{"formula": "amorphous Al2O3 with 7.2 OH per nm²", "case": "tricarbonyl(cycloheptatriene)molybdenum adsorbed on a full inhibitor layer of aniline (bound by aniline + OH* → C6H6N* + H2O; 4.5 per nm²), less one molecule per cell,, 1.11 nm² cell, gas at 10 Pa", "xc": "transition-state theory on r2SCAN+rVV10", "remark": "not checked against measurements; one patch of a glass that a learned potential made; the slab has a lower form; with estimated vibrations", "log10 of the equilibrium fractional coverage of the molecular (non-dissociated) precursor state at 250 °C, ignoring its reactions": -8.0}
{"formula": "CuAu-ordered GaAlAs₂", "sg": "No. 115", "case": "Ta at the Al position, atomically ordered alloy", "xc": "HSE06", "nearest-neighbour Ta–As distance, charge state +2 [Å]": 2.48, "distance of the Ta atom from the lattice site, charge +2 [Å]": 0.02, "nearest-neighbour Ta–As distance, charge state +1 [Å]": 2.50, "distance of the Ta atom from the lattice site, charge +1 [Å]": 0.02, "nearest-neighbour Ta–As distance, charge state 0 [Å]": 2.51, "distance of the Ta atom from the lattice site, charge 0 [Å]": 0.02}
{"formula": "zinc selenide", "sg": "No. 216", "case": "Zn-site Mg at the (111) ISF, defect charge of 0", "xc": "PBEsol on r2SCAN geometries", "remark": "not checked against measurements", "E_seg at the site nearest the fault plane, negative for binding [eV]": -0.028}
{"formula": "gas-phase DEA pathway of BCl₂(O₂CH) with BCl₂⁻ as the ionic fragment and O₂CH as the neutral fragment", "xc": "B2GP-PLYP-D3(BJ)//ωB97X-D3(BJ)", "remark": "not checked against measurements", "thermodynamic threshold energy at 0 K [eV]": 4.47}
{"formula": "wurtzite Al0.67Sc0.33N with Mg on 2.08% of the cation sites and Hf on 2.08% of the cation sites", "case": "stress-free, one quasi-random Al30Sc16HfMgN48 cell, uniform polarization reversal through the layered hexagonal structure", "xc": "HSE06 on r2SCAN+rVV10 geometries", "calculated band gap (at the transition state) [eV]": 2.91}
{"formula": "gaseous TiCl4(PMe3)", "xc": "PBE0-D3(BJ)", "molecular dipole moment [D]": 6.46, "HOMO energy level [eV]": -7.45, "calculated ΔE_HOMO-LUMO [eV]": 4.34, "zero-point energy (ZPE) [kJ mol⁻¹]": 316.0, "entropy at 298 K and standard pressure [J/(mol K)]": 506, "harmonic wavenumber of the strongest infrared band [1/cm]": 454}
{"formula": "hydroxylated monoclinic ZrO₂ (1̄11) surface with a bridging OH density of 4.5 nm⁻²", "case": "reaction O-H* + HfCp(NMe2)3 → O-Hf(NMe2)3* + CpH (HfCp(NMe2)3 = (cyclopentadienyl)tris(dimethylamido)hafnium), surface cell area 1.33 nm²", "xc": "ωB97M-V//r2SCAN+rVV10", "remark": "r2SCAN+rVV10 missed its lab check on barriers; a lower, reacted state exists; includes a rearrangement of the surface; other bonds change too", "barrier height measured from the adsorbed state [eV]": 0.72}
{"formula": "a-HfO₂ slab with 6.7 surface OH per nm²", "case": "reaction O-H* + Hf(MeCp)2Me2 → O-Hf(MeCp)Me2* + MeCpH (Hf(MeCp)2Me2 = dimethylbis(methylcyclopentadienyl)hafnium) at a full inhibitor layer of butanethiol (bound by BuSH + OH* → C4H9S* + H2O; 3.3 per nm²), less one molecule per cell,, surface cell area 1.19 nm²", "xc": "optB88-vdW//r2SCAN+rVV10", "remark": "not checked against measurements; an unconfirmed saddle; one patch of a glass that a learned potential made", "ETS relative to the separated reactants [eV]": 0.13, "barrier height measured from the adsorbed state [eV]": 1.29, "transition-state destabilization by the inhibitor (positive if raised), inhibited minus uninhibited surface at their respective best sites [eV]": 0.34}
{"formula": "MoO₂(NH)Cl₂* → MoO₂(NH)Cl* + Cl* on the Mo/N-terminated β-Mo₂N(001) surface", "xc": "optB88-vdW//rev-vdW-DF2", "remark": "the same calculation in rev-vdW-DF2 missed its lab check", "activation energy (Ea) relative to the adsorbed reactant state [eV]": 0.12}
{"formula": "alpha-gallium oxide", "sg": "No. 167", "case": "C at the O position, BTE-RTA, T = 300 K, n_def = 1 × 10^20 cm^-3, charge q = +4, C relaxed into a vacancy–C_i-like complex, phonon–electron scattering omitted", "xc": "PBEsol (partly with r2SCAN force constants) + T-matrix and Boltzmann transport", "remark": "the same calculation in r2SCAN missed its lab check on dopants that give free carriers; the defect's scattering is probably a little low", "cut-off frequency below which phonon modes account for 50% of the lattice heat conduction [THz]": 2.1, "phonon mean free path at 50% cumulative thermal conductivity [nm]": 39}
{"formula": "a-Si₃N₄ slab terminated by NH₂ (4.3 nm⁻²) and NH (4.3 nm⁻²)", "case": "reaction [C5H7O2]* + HfI4 → I* + [C5H7O2]HfI3 at a full inhibitor layer of acetylacetone (enol) (bound by Hacac + NH2* → C5H7O2* + NH3; 3.4 per nm²), surface cell area 1.16 nm²", "xc": "rev-vdW-DF2//r2SCAN+rVV10", "remark": "not checked against measurements; its edge-sharing tetrahedra may be unusually reactive; one patch of a glass that a learned potential made; the slab has a lower form", "final-state energy with products adsorbed, relative to reactants at infinite separation [eV]": -0.55, "ΔE, separated reactants → separated products [eV]": -0.44}
{"formula": "reaction AlH2(Cp)* → AlH(Cp)* + H* on Al/Ir-terminated IrAl(110)", "xc": "harmonic transition-state theory on r2SCAN+rVV10//rev-vdW-DF2", "remark": "the same calculation in rev-vdW-DF2 missed its lab check on barriers; the saddle has no imaginary mode on a rigid slab", "log10 of the site-normalized backward rate constant in s⁻¹ at unit coverages, 300 °C": 10.7, "log10 of the probability of reaction per surface impingement from the gas at 300 °C": 0.0}
{"formula": "reaction Al(N(CH3)2)2(iPr-amd)* → Al(N(CH3)2)(iPr-amd)* + N(CH3)2* on Al/Co-terminated CoAl(110)", "case": "iPr-amd: N,N'-diisopropylacetamidinate", "xc": "rev-vdW-DF2", "TS Al···N distance (bond cleavage) [Å]": 2.79, "ν‡ (magnitude of the imaginary frequency, fixed slab) [1/cm]": 179, "Q_ads^TS (Bader, net) [e]": -0.39, "ZPE(TS) − ZPE(reactant state) [eV]": -0.05}
{"formula": "the reaction CoCp(CO)2* → Co(CO)2* + (Cp)* on Co/Si-terminated CoSi2(110)", "xc": "optB88-vdW//rev-vdW-DF2", "remark": "the same calculation in rev-vdW-DF2 missed its lab check; it probably has a faster way to split", "activation energy (Ea) relative to the adsorbed reactant state [eV]": 0.29, "TS energy vs. gas-phase reactant [eV]": -1.53}
{"formula": "P substituting for Ti at the (011) twin boundary in C54 TiSi2", "case": "0.88 solute atoms per nm², with a the shortest axis and c the longest", "xc": "r2SCAN + Landauer transport", "remark": "this method missed its lab check on pure metals' clean boundaries; may not be converged", "excess specific resistance relative to the clean boundary [fΩ m²]": 0.316, "RA product [fΩ m²]": 1.14, "mean electron reflectivity [%]": 41.2, "Landauer conductance divided by cross-sectional area [×10¹⁵ S/m²]": 0.3602}
{"formula": "NbSi2", "sg": "P6222", "case": "randomly placed Nb vacancies, 3.2 per 100 lattice sites, or 10% of the Nb sites", "xc": "PBEsol", "root-mean-square displacement of atoms from their ideal lattice positions [Å]": 0.07, "largest principal strain against the perfect crystal at equal volume (in any cell, uncertain by up to 2 points) [%]": 0.4}